We ran r2SCAN+SOC on VCo2Zn (space group Fm-3m, no. 225) and found that its calculated band gap E_g is 0.00 eV.